Calculated properties

- barium strontium cadmium telluride BaSr2CdTe4 (P2/m): PBEsol lowest optical-branch frequency at the BZ center (negative for an imaginary mode) -35.26 cm⁻¹
- NiAs-type ScTe (P63/mmc), +3% uniaxial strain along [11-20], other dimensions held: LDA (remark: without LO-TO splitting) highest Γ-point phonon frequency 225 cm⁻¹
- Os-Ga-Tl compound OsGaTl (I4mm): PBEsol elastic-constant Debye temperature TD 249.9 K
- Re-Fe-Ni compound ReFe2Ni (P4/mmm), at 2.5 GPa: r2SCAN Fermi velocity averaged over the Fermi surface 2.774 10⁵ m/s, spin polarisation in the vicinity of the Fermi level 39.96 %, maximum atom-resolved spin moment 2.209 μ_B
- copper zinc indium selenide CuZnInSe3 (Cm): r2SCAN average volume per atom 24 Å³ per atom
- La-Zr compound LaZr3 (P-6m2): r2SCAN basal-plane ρλ 13.62 10⁻¹⁶ Ω m², product of resistivity and electron mean free path along the c direction 20.85 10⁻¹⁶ Ω m²
- Ge3Si2C (P3m1), +1% biaxial strain in the (10-10) plane, other dimensions held: r2SCAN lowest optical-branch frequency at the BZ center (negative for an imaginary mode) 78.52 cm⁻¹
- Ni-Pt-Cu compound NiPtCu8 (P4/m): PBEsol (remark: doubtful) DOS near EF (about ±0.2 eV) 0.455 states/eV per atom
- Sc-Pd-Ag compound ScPdAg (Cmcm): HSE12s average volume per atom 18 Å³ per atom
- Ta-Ga-Al compound TaGa2Al3 (P-4m2): LDA (VWN) DOS near EF (about ±0.2 eV) 0.435 states/eV per atom
- TaNbV3 (Cm), at 3 GPa: r2SCAN average volume per atom 15 Å³ per atom
- iron aluminum silicide Fe2AlSi (P4/mmm), -2.4% biaxial strain in the (100) plane: r2SCAN c 5.451 Å, crystal density 6.619 g/cm3, nearest-neighbor distance averaged over all atoms 2.366 Å, smallest first-neighbour distance of aluminum 2.432 Å, largest Al–ligand distance in the first coordination shell 2.832 Å, relative change in the (100) interplanar spacing 2.005 %